Within r²SCAN, Ta3O7F in Cmmm is found to have a formation energy from the elements of -3.16 eV/atom. tetragonal Fe<sub>2</sub>Co<sub>5</sub>Ni<sub>2</sub>Si (iron cobalt nickel silicide) in P4/mmm, No. 123 was studied in BEEF-vdW (remark: doubtful: it includes the strain energy of another functional's geometry), where its formation energy from the elements equals -0.05 eV/atom. Pt2Pd2Ni5 in C2/m was studied in LDA (remark: doubtful: it includes the strain energy of another functional's geometry), where its formation energy from the elements equals 0.01 eV/atom. MnFe7 in Cmmm was studied in SevenNet-l3i5 (machine-learned potential), where its formation energy from the elements equals -0.03 eV/atom.